Simulation summary

Task: estimate the vdW-DF2 result for the Pb$_{In}$ defect (next to 4 As) in tetragonal In$_5$NAs$_4$ in No. 82 (1 of 20 replaced) (remark: doubtful).
Answer: substitution energy 0.71 eV

Q: What does r2SCAN+D3(BJ)-ATM give for the V$_{Ag}^{0}$ defect (site 1 of 3) in tetragonal MgY$_4$Ag$_5$ in No. 123 (periodic cell with 40 atoms)?
A: The mean density of states in a window of roughly ±0.4 eV centred on E$_F$ is 0.683 states/eV per atom.

Q: What does vdW-DF-cx give for a (010)-oriented surface of orthorhombic Pd$_2$PtGe$_2$ in No. 36 (slab thickness = 13.6 Å)?
A: The work function is 4.48 eV.

Task: estimate the hybrid DFT (HSE06) result for a (100)-oriented surface of orthorhombic SrLa$_7$ in No. 71 (slab thickness = 9.2 Å) (remark: doubtful: it includes the strain energy of another functional's geometry).
Answer: surface energy 0.74 J/m^2

Q: What does DFT-PBEsol give for monoclinic CdBi$_2$S$_4$ in No. 12?
A: The mean atomic volume is 23.9 Å^3/atom.

Q: What does hybrid DFT (HSE06) give for the O$_{i}^{0}$ defect in orthorhombic Ba$_3$CaTe$_4$ in No. 65 (32-atom supercell, referenced to the pure elements) (remark: doubtful: it includes the strain energy of another functional's geometry)?
A: The E$_f$ is -1.14 eV.

Q: What does DFT (r2SCAN) give for Pb2Ta15O32 in R-3 (remark: doubtful: the cell is unstable against strain in DFT)?
A: The second-order elastic constant C$_{44}$ is 8.31 GPa and the Voigt-Reuss-Hill Poisson ratio ν$_{VRH}$ is 0.380.

Task: estimate the DFT (LDA) result for θ-Al$_2$Cu in No. 140.
Answer: mean density of states in a window of roughly ±0.4 eV centred on E$_F$ 0.346 states/eV per atom

Task: estimate the HSE03 result for tetragonal TaTi$_2$Nb$_{12}$ in No. 87.
Answer: mean density of states in a window of roughly ±0.4 eV centred on E$_F$ 1.248 states/eV per atom and enthalpy of mixing ΔH$_{mix}$ from the I4/m end members TiNb$_4$ and TaNb$_4$ 0.479 meV per atom

Q: What does HISS give for a sheet of InAlSe3 (remark: doubtful)?
A: The ionisation energy is 7.14 eV.

Task: estimate the DFT-PBEsol result for a (110)-oriented surface of tetragonal LaY$_3$Ag$_2$ in No. 123 (slab thickness = 10.1 Å).
Answer: surface energy 1.00 J/m^2

Task: estimate the MS1 result for tetragonal Sc$_8$Fe$_2$InGa$_5$ in No. 139.
Answer: mean density of states in a window of roughly ±0.4 eV centred on E$_F$ 0.402 states/eV per atom

Q: What does RS-DDH give for Li substituting for Mo in scheelite-type BaMoO4 in I41/a (1 in 8)?
A: The computed ε(lowest unoccupied) − ε(highest occupied) is 0.000 eV, the net μ$_{spin}$ per cell is 5 μ_B and the highest spin moment of any atom is 1.068 μ_B.

Task: estimate the r2SCAN+SOC result for tetragonal AuAl in No. 140.
Answer: mean density of states in a window of roughly ±0.2 eV centred on E$_F$ 0.263 states/eV per atom

Q: What does r2SCAN+SOC give for the (110) surface of MgYPt2 in Fm-3m (9.4 Å film)?
A: The work function is 3.39 eV.

Q: What does DFT (r2SCAN) give for orthorhombic Cd$_2$ZnS$_3$ in No. 31?
A: The mean atomic volume is 23.3 Å^3/atom.

Task: estimate the hybrid DFT (HSE06) result for the V$_{Ge}^{0}$ defect (site 4 of 9) in monoclinic Sn$_3$Ge$_{13}$ in No. 8 (32-atom supercell, Sn-rich conditions) (remark: doubtful: it includes the strain energy of another functional's geometry).
Answer: E$_f$ 2.94 eV

Q: What does DFT-PBEsol give for InAl3P3Sb in R3m (remark: without LO-TO splitting)?
A: The highest phonon wavenumber at q = 0 (without LO–TO splitting) is 435 cm-1.

Task: estimate the HISS result for a neutral Br interstitial in KAs4O6Br in P6/mmm (36-atom cell).
Answer: computed largest spacing between adjacent energy levels near the Fermi level 2.667 eV, computed ε(lowest unoccupied) − ε(highest occupied) 2.053 eV, net μ$_{spin}$ per cell 1 μ_B and highest spin moment of any atom 0.410 μ_B

Task: estimate the hybrid DFT (HSE06) result for monoclinic Y$_4$Ir$_2$Pd in No. 12.
Answer: computed band gap E$_g$ 0.00 eV

Q: What does hybrid DFT (HSE06) give for the v$_{W}^{0}$ defect in monoclinic TiVWSi$_6$ in No. 3 (periodic cell with 36 atoms)?
A: The mean density of states in a window of roughly ±0.4 eV centred on E$_F$ is 0.254 states/eV per atom.

Task: estimate the hybrid DFT (HSE06) result for the (100) surface of In5PAs4 in Imm2 (8.6 Å film).
Answer: electron affinity 3.82 eV

Task: estimate the hybrid DFT (HSE06) result for the Cl$_{Se}$ defect (next to 1 Cd and 3 Mg) in orthorhombic Mg$_2$Cd$_3$SSe$_4$ in No. 44 (1 of 12 replaced).
Answer: computed largest spacing between adjacent energy levels near the Fermi level 1.993 eV and computed ε(lowest unoccupied) − ε(highest occupied) 0.000 eV

Task: estimate the PBEsol+DMFT result for PtMn in P4/mmm.
Answer: largest long-lived d-shell local moment in the paramagnetic state 3.762 μ_B and largest instantaneous d-shell magnetic moment 3.892 μ_B

Task: estimate the r2SCAN+SOC result for the Te$_{Sb}^{0}$ defect in tetragonal Ba$_4$SbTe$_2$Br in No. 139 (40-atom supercell, referenced to the pure elements) (remark: doubtful).
Answer: E$_f$ -1.06 eV

Task: estimate the r2SCAN+SOC result for a (11-20)-oriented surface of rhombohedral LaZnAsN in No. 160 (slab thickness = 7.9 Å).
Answer: work function 3.99 eV

Task: estimate the r2SCAN+rVV10 result for the Zn$_{Cr}$ defect in C11b Cr$_2$Al in No. 139 (1 of 18 replaced).
Answer: mean density of states in a window of roughly ±0.4 eV centred on E$_F$ 0.684 states/eV per atom

Q: What does DFT-PBEsol give for a (100)-oriented surface of monoclinic Pd$_2$Au$_6$Al in No. 12 (slab thickness = 7.0 Å)?
A: The work function is 5.06 eV.

Task: estimate the DFT (r2SCAN) result for the V$_{Cs}^{0}$ defect in trigonal Cs$_2$ScCoBr$_6$ in No. 164 (30-atom supercell, referenced to the pure elements).
Answer: E$_f$ 3.10 eV

Q: What does hybrid DFT (HSE06) give for the (101) surface of Au4Cu in I4/mmm (5.7 Å film) (remark: doubtful: it includes the strain energy of another functional's geometry)?
A: The surface energy is 0.85 J/m^2.
In experiments on Cu0.2Au0.8 (alloy), the mean surface energy is 1.14 J/m² (1123 K).

Q: What does DFT (r2SCAN) give for a (110)-oriented surface of cubic Rb$_2$NaCrF$_6$ in No. 225 (slab thickness = 11.9 Å)?
A: The electron affinity is 2.36 eV.

Q: What does r2SCAN+SOC give for the Ge$_{Ga}$ defect (next to 2 Co and 3 Ga) in tetragonal LaCoGa$_6$ in No. 123 (1 of 24 replaced)?
A: The mean density of states in a window of roughly ±0.4 eV centred on E$_F$ is 0.378 states/eV per atom.